Simulation summary

* aqueous In-O scission with H2O2 as the etching species (no O-O cleavage, InF2(H2O)-OIn(OH)2(H2O) cluster for In2O3), plus 3 explicit H2O, etchant conc. 1 M, route beginning with attachment of the incoming group to the metal: r2SCAN-D4/SMD//B3LYP-D4 (remark: this method missed its lab check; includes the metal's uptake of water; the metal may hold too few waters; forms with a further bridge, which can be much lower, were left out) Gibbs energy of the reactant complex relative to the separated reactants (25 °C) -86.3 kJ/mol, Gibbs energy of the first transition state relative to the separated reactants (In-O forms, 25 °C) -60.9 kJ/mol, Gibbs energy of the first intermediate relative to the separated reactants (with the bond whole and a new group other than water on the metal, 25 °C) -83.1 kJ/mol, Gibbs energy of the second intermediate relative to the separated reactants (with the bond whole and a new group other than water on the metal, 25 °C) -82.2 kJ/mol, Gibbs energy of the product complex relative to the separated reactants (25 °C) -62.6 kJ/mol
* HfO2 (space group Pca21), Zr on Hf's site next to interstitial O, charge -1, spin 1/2, about C1 symmetry, nucleus: Zr with 8 O at 2.05 to 2.32 Å, part of the defect, 4.3 Å from the atom with the most spin: HSE06 (remark: this charge is never the stable one; the electron may be partly the host's own; the isotropic part lacks core polarization) axial ⁹¹Zr hyperfine coupling b (A∥ = a + 2b) -4.75 MHz
* near-interfacial V_O defect with one H atom added, a-HfO2 on a-Al2O3, in the amorphous Al2O3, 1.9 Å away from interface 1: HSE06 (remark: one site in one model; a lower structure may be missing; the passivant doesn't stay bonded at the defect; not checked against measurements) binding energy (positive if bound) relative to interstitial H 4.6 Å into the amorphous Al2O3 (Fermi level at the VBM of amorphous HfO2) 0.35 eV
* reaction Hf(NH2)Cp2Cl* → Hf(HCl)Cp2(NH)* on Hf/N-terminated HfN(100): r2SCAN+rVV10//rev-vdW-DF2 (remark: the same calculation in rev-vdW-DF2 missed its lab check; the barrier may be far too high, as the path may not begin at the reactant's lowest pose; the path's real top is probably higher; probably too high; only an estimate, as no saddle converged; a reactant or product has no intact minimum) activation barrier from the adsorbed reactant 4.26 eV
* aluminum vacancy (V_Al) in the vicinity of the Al2O3/Al0.25Ga0.75N(0001) interface, 4.1 Å into the Al0.25Ga0.75N from interface 2 (N-face (000-1) Al0.25Ga0.75N against Al2O3), site bonded to 4 N: HSE06 (remark: one site in one model; a metastable level; the defect moves or rebonds away from this site; a broken-symmetry spin state; this method missed its lab check) transition level above valence band of Al0.25Ga0.75N (+2/+1) 1.04 eV, transition level below conduction band of Al0.25Ga0.75N (+2/+1) 2.67 eV, transition level above valence band of amorphous Al2O3 (+2/+1) 2.08 eV, transition level below conduction band of amorphous Al2O3 (+2/+1) 3.36 eV
* a single Pd adatom on bare tetragonal W2N(001), of the β-Mo2N type: RPBE (remark: the same calculation in r2SCAN+rVV10 missed its lab check on metal adatoms; the surface is metastable, as it has a lower form) adsorption energy from the free atom (negative if bound) -3.702 eV
* amorphous ternary oxide containing gallium and zinc in a mole ratio of 2 to 1, Ga atom (bonded to 4 O; 3.66 Å from the defect) at an O vacancy holding one H (charge -1; as H on metal; the missing O was bonded to 2 Ga and 1 Zn; nearest metals Ga at 1.8 Å, Ga at 1.9 Å, Ga at 3.1 Å, Ga at 3.1 Å and Zn at 3.3 Å): HSE06 on r2SCAN geometries (remark: such values missed their lab check; a learned potential made the glass; metals trap two of the electrons) quadrupole coupling C_Q of ⁷¹Ga -15.1 MHz
* Ca at the Σ3 (111)[1-10] symmetric tilt grain boundary in bcc Mo, substituting for Mo 1.9 Å from the boundary plane, one solute atom per 0.69 nm²: r²SCAN (remark: this method missed its lab check) segregation energy from a substitutional site in bulk Mo (negative if bound) -1.21 eV
* diffusion of S along the Σ11 (113)[1-10] symmetric tilt GB in fcc Au: RPBE (remark: the same calculation in r2SCAN missed its lab check) migration barrier of the pair of substitutional S and a vacancy on Au sites (along [1-10]) 0.49 eV, migration barrier of the pair of substitutional S and a vacancy on Au sites (along [33-2]) 0.57 eV, migration barrier of the S interstitial or interstitialcy (along [1-10]) 0.40 eV, migration barrier of the S interstitial or interstitialcy (along [33-2]) 0.47 eV
* GaN(10-10) surface with one NH2 bonded to each topmost Ga atom and one H to each topmost N atom, reaction N-GaMe2* + NH3 + NH3 → N-GaMe(NH2)* + CH4 + NH3 (co-reactant's ligand exchange; following N-H* + GaMe3 → N-GaMe2* + CH4; the grafted Ga is bonded to one N and one NH2 of the surface), 0.99 nm² supercell: r2SCAN+rVV10 length of the new Ga-N bond in the product 1.85 Å
* Br loss from MoBr4* to give MoBr3* and Br* on the Si-terminated (10-11) facet of hexagonal-phase MoSi2: rev-vdW-DF2 (remark: the surface itself rearranges; it probably has a faster way to split) Mo-Br distance in the transition state (breaking bond) 3.58 Å, magnitude of the transition state's imaginary frequency (rigid slab) 26 cm-1, net Bader charge on the adsorbate in the transition state -1.30 e, zero-point correction to the forward barrier -0.01 eV
* layered hexagonal (held flat) Zn0.67Mg0.33O with Ti on 4.17% of the cation sites and compensating vacancies on 4.17% of the cation sites, stress-free, one quasi-random Zn28Mg16Ti2O48 cell: LDA (remark: not checked against measurements) energy relative to the wurtzite phase 7.9 meV per formula unit
* bixbyite indium sesquioxide (space group Ia-3, No. 206), selenium atom occupying an oxygen lattice site (SeO), μ_tot(q = +5) = 1 μB, μ_tot(q = +4) = 0 μB: HISS (remark: it has rearranged away from the named sites; one charge is never the lowest (negative U); an unsure charge correction; such values missed their lab check) relaxation energy (charge +5, from the geometry of charge +4) 1.06 eV, Huang Rhys factor (charge +5, from the geometry of charge +4) 43, effective phonon energy (charge +5, along the +5/+4 configuration coordinate) 21 meV, relaxation energy (charge +4, from the geometry of charge +5) 1.13 eV, Huang Rhys factor (charge +4, from the geometry of charge +5) 48, effective phonon energy (charge +4, along the +5/+4 configuration coordinate) 20 meV
* amorphous In-Ga-Zn-O (In:Ga:Zn = 2:3:1), In atom (bonded to 6 O at 2.01 to 2.37 Å), defect-free, melt-quenched sample 6: HSE06 on r2SCAN geometries (remark: such values missed their lab check, which had only other elements; a learned potential made the glass) quadrupole coupling C_Q of ¹¹⁵In -327 MHz
* AlHCl adsorbed on the Al/Cu-terminated (101) surface of θ-CuAl2: rev-vdW-DF2 net Bader charge on the adsorbate -0.04 e, work function change on adsorption (one adsorbate per 1.41 nm²) 0.34 eV, highest harmonic wavenumber of the adsorbate 1493 cm-1
* additional C atom in a-Ta50Si20N30, in a single cell, at the most stable site, nearest Ta atoms at 2.06, 2.09, 2.23, 2.31, 2.36, 2.44 Å: r²SCAN (remark: a most stable site has a host atom moved to another place, and a lower one may have been missed; a learned potential made the glass) Bader charge of C -1.84 e, rough partial volume of C 1.3 Å³, largest displacement of a host atom (one of N) 2.14 Å
* wurtzite aluminium nitride (space group P6_3mc, No. 186), cadmium atom occupying an aluminum lattice site (CdAl), charge +1, spin 1, about C1 symmetry, nucleus: Al with 4 N at 1.88 to 1.90 Å, 1.9 Å from the atom with the most spin, mean of 2 alike: DD-PBE0 on HSE06 geometries (remark: the isotropic part lacks core polarization) isotropic ²⁷Al hyperfine coupling a -10.2 MHz, axial ²⁷Al hyperfine coupling b (A∥ = a + 2b) 0.42 MHz
* hydrogen at the coincidence-lattice interface of molybdenum (110) with the (0001) face of β-phase Si3N4, one solute per 1.05 nm² of interface, lattice-matched at 15:2 surface cells with a 19.5° twist, mismatch strain of 3.6% and 1.5% taken up by Si3N4: RPBE (remark: the same calculation in r2SCAN missed its lab check; an idealized interface, with no sites tried inside the Si3N4; the fracture surfaces are metastable; the parted face has a broken bond, near which the guest sits; includes a transfer of charge that parted faces wouldn't have) Rice-Wang change in the work of separation per solute atom (negative if embrittling) (solute on the Si3N4 fracture surface) -1.21 eV
* Ru (space group P63/mmc), randomly placed V atoms on Ru sites, 12.0 per 100 lattice sites, atoms at rest, averaged over directions: r2SCAN + Kubo-Greenwood on PBEsol geometries residual resistivity 28.3 μΩ cm, residual resistivity per defect concentration 2.4 μΩ cm per % of sites
* single Zr atom on Se-deficient freestanding monolayer 1T-PtSe2, with a closest pair of Se atoms removed from the top and bottom surfaces, landing site, 46 atoms in the sheet supercell: HSE06+rVV10 on r2SCAN+rVV10 geometries highest filled level relative to the vacuum (on the atom's side) -5.56 eV, lowest empty level relative to the vacuum (on the atom's side) -4.17 eV
* clean (100) surface of germanium with p(2×2) ordering of buckled dimers, N atom (in C8H24N4Ta; bonded to 2 C and Ta; N-C 1.44 to 1.46 Å, N-Ta 2.00 Å; one of 3 alike) of reacted Ta(NMe2)5 (split into C8H24N4Ta (on Ge) and C2H6N (on Ge)), surface coverage 0.78 nm⁻²: r2SCAN ΔSCF on r2SCAN+rVV10 geometries (remark: its lab check passed, but had no case like this; other products may be lower) core-level N 1s binding energy (from the vacuum level of the adsorbate-free surface, calibrated to one measured line) 403.06 eV
* M-phase (P21/c) ZrO2 (-111) film with 6 layers of metal ions and vacuum on both sides, Ga-doped at the slab center, 2 Ga on Zr sites and 1 oxygen vacancy per 44 Å², unpassivated: r2SCAN+rVV10 (remark: not checked against measurements; the k-mesh can miss a band edge) ionisation energy (face with the higher vacuum level) 6.88 eV, ionisation energy (face with the lower vacuum level) 6.78 eV, electron affinity (face with the higher vacuum level) 3.01 eV, electron affinity (face with the lower vacuum level) 2.92 eV, calculated band gap (counting any surface states) 3.86 eV
* gaseous SiCl3(iPr-amd)⁻, doublet, anion of: trichloro(N,N'-diisopropylacetamidinato)silane: ωB97X-D3(BJ) shortest Si-Cl distance (center to ligand) 2.123 Å, longest Si-Cl distance (center to ligand) 2.175 Å, Si-N distance (center to ligand) 1.780 Å, smallest Cl-Si-Cl angle 89 degrees, largest Cl-Si-Cl angle 100 degrees, smallest Cl-Si-N angle 93 degrees
* hexagonal lanthanum(III) oxide, titanium atom occupying a lanthanum lattice site (TiLa), total magnetic moment 1 μB for q = 0 and 0 μB for q = -1, metastable configuration at q = -1: HSE06 (remark: a lower electronic state was found; the host also self-traps holes; such energies were too low in their lab check) vertical emission energy if radiative (hole capture at charge -1) 3.93 eV
* CH3CHCHC* dissociation to CH2CHCHC* + H* at the (0001) surface of cobalt: RPBE//rev-vdW-DF2 (remark: not checked against measurements) reaction energy (each species adsorbed separately) -0.06 eV
* cubic yttrium(III) oxide (space group Ia-3, No. 206), nickel atom occupying an yttrium lattice site (NiY), charge 0, spin 1/2, on the Y site with 6 O at a mean 2.28 Å, about Ci symmetry, nucleus: Y with 6 O at 2.20 to 2.35 Å, 4.0 Å from the atom with the most spin, mean of 2 alike: r2SCAN on HSE06 geometries net spin on the atom (in its Voronoi cell) 0.002 electrons
* NbC (space group Fm-3m), in tension along [111], other stresses relaxed: r²SCAN (remark: past the first instability in r2SCAN) volume change (at 27.5% tensile strain) 14.5 %, volume change (at 30% tensile strain) 15.4 %, volume change (at 32.5% tensile strain) 16.1 %, volume change (at 35% tensile strain) 16.6 %, volume change (at 37.5% tensile strain) 17.1 %, volume change (at 40% tensile strain) 16.9 %
* CH3C(CH2)CH3 adsorbed on Si-terminated tetragonal WSi2(112) precovered with 14.5 Si per nm², 1.24 nm² cell: RPBE//rev-vdW-DF2 (remark: the same calculation in rev-vdW-DF2 missed its lab check on clean surfaces; the surface itself rearranges; an adsorbed state may be short-lived; the search may have missed a lower arrangement of the layer) adsorption energy (negative if bound) -1.00 eV, change in adsorption energy from the clean surface (positive if weaker) -0.70 eV
* clean MgO(100) surface, one impact of a neutral 50 eV Ar atom, incidence angle 0°, b = 1.09 Å from the top O and b = 1.11 Å from the top Mg, T_slab = 0 K, depth below the uppermost host atom, negative above: r2SCAN molecular dynamics (remark: one trajectory, not a mean) depth of the projectile (at 0.8 fs) -3.87 Å, depth of the projectile (at 5 fs) -3.22 Å, depth of the projectile (at 9.2 fs) -2.57 Å, depth of the projectile (at 13.4 fs) -1.92 Å, depth of the projectile (at 17.8 fs) -1.28 Å, depth of the projectile (at 21.9 fs) -0.77 Å
* gaseous AlCl(NH2)2, name: diamidochloroaluminium: binary-encounter-Bethe (BEB) theory on Hartree-Fock orbitals with an ωB97M-V threshold (remark: this method missed its lab check) peak total electron-impact ionization cross section 10.8 Å²
* Ge-centred dangling bond with Si₂Ge back-bonds near the SiO2/Si0.5Ge0.5(001) interface with Si0.5Ge0.5 at its own relaxed lattice constant, 0.9 Å into the Si0.5Ge0.5 from interface 1, total charge +1, reaction: Ge-H → bare Ge + H in a nearby bond: HSE06 (remark: one path at one site in one model; the products have a lower arrangement; this method missed its lab check) energy of the final state relative to the neutral passivated site alone and a hole at the valence edge of Si0.5Ge0.5 2.19 eV
* heavily nitrogen-doped ZnSe (F-43m, 1.4×10²¹ dopant atoms/cm³ on 6.25% of the selenium sites), periodic dopants in charge state q = 0, undoped lattice parameters from r2SCAN, w/o SOC: TASK on r2SCAN geometries (remark: not checked against measurements) shift of the valence band edge on doping (aligned at the host's cores) 0.033 eV, spectral weight kept by the valence band edge 92 %, share of the valence band edge on N 5.7 %, shift of the conduction band edge on doping (aligned at the host's cores) -0.278 eV, spectral weight kept by the conduction band edge 91 %, share of the conduction band edge on N 5.2 %